Simulation summary

Ti₉ZnIn₂ in P4/mmm, #123 | r2SCAN meta-GGA | width of the hyperbolic region 0.00 eV | average imaginary part of the interband relative permittivity (800–2500 nm) 31
La₂Au₆Si₃ in P6̄2m, #189 | r2SCAN meta-GGA | width of the hyperbolic region 0.00 eV | average imaginary part of the interband relative permittivity (800–2500 nm) 40
LiB (lithium monoboride) in P6₃/mmc, #194 | r2SCAN meta-GGA | width of the hyperbolic region 3.63 eV | average imaginary part of the interband relative permittivity (800–2500 nm) 21
Y₂Pd₄CuAs₃ in P4̄m2, #115 | r2SCAN meta-GGA | width of the hyperbolic region 0.00 eV | average imaginary part of the interband relative permittivity (800–2500 nm) 32
La₂CuGa₇ in P4mm, #99 | r2SCAN meta-GGA | width of the hyperbolic region 0.00 eV | average imaginary part of the interband relative permittivity (800–2500 nm) 47
Nb₂VMo₈ in P1, #1 | r2SCAN meta-GGA | width of the hyperbolic region 0.00 eV | average imaginary part of the interband relative permittivity (800–2500 nm) 39
Sr2Pt4SnGe3 in P-4m2 | r2SCAN meta-GGA | width of the hyperbolic region 0.00 eV | average imaginary part of the interband relative permittivity (800–2500 nm) 34
Mg₆RhPd in I4/mmm, #139 | r2SCAN meta-GGA | width of the hyperbolic region 0.00 eV | average imaginary part of the interband relative permittivity (800–2500 nm) 39
YHf3Rh4 in R-3m | r2SCAN meta-GGA | width of the hyperbolic region 0.00 eV | average imaginary part of the interband relative permittivity (800–2500 nm) 44
Ni₁₂CuB₅ in Immm, #71 | r2SCAN meta-GGA | width of the hyperbolic region 0.00 eV | average imaginary part of the interband relative permittivity (800–2500 nm) 63
LaAuZn₄ in Cmcm, #63 | r2SCAN meta-GGA | width of the hyperbolic region 0.00 eV | average imaginary part of the interband relative permittivity (800–2500 nm) 57
La₃Ga₄Ge₄ in Immm, #71 | r2SCAN meta-GGA | width of the hyperbolic region 0.00 eV | average imaginary part of the interband relative permittivity (800–2500 nm) 47